Calculated properties

Task: estimate the HSE06 ΔSCF on r2SCAN+rVV10 geometries result for a surface C atom (bonded to 3 H, and to C of the adsorbate; 1.7 Å below the adsorbate-free surface's top heavy atom) beside reacted acetic acid (turned into C3H7O2 (with CH3 from the slab, on Si)) on amorphous SiO$_2$ surface with Si-CH$_3$ species at an areal density of 4.1 nm⁻² (coverage 0.69 per nm²) (remark: its lab check passed, but had no case like this; one small patch, and a learned potential made the glass; other products may be lower).
Answer: carbon 1s ionisation energy referred to the adsorbate-free surface's vacuum level after calibration against a single measured line 289.37 eV